compound  symmetry  functional  cell volume per atom [Å³ per atom]
cubic CsKLiAlH6  F-43m  DFT (PBEsol)  13.1
monoclinic Ca2ScBiO6  P21/c  SevenNet-l3i5+D3(BJ) (machine-learned potential)  13.0
tetragonal KRb2MoSe4  I-42m  DFT (r2SCAN)  34.3
CaZnPH  P63mc  PET-OMAD-S (machine-learned potential)  16.2
triclinic FePt4Ni7  P-1  DFT (r2SCAN)  12.4
orthorhombic Co2VSiGe  Cmcm  DFT (PBEsol)  12.6
rhombohedral Ti2Pd2Sn  R-3m  DFT (r2SCAN)  16.6
Ba2ZnNAs  P21/m  DFT (PBEsol)  25.2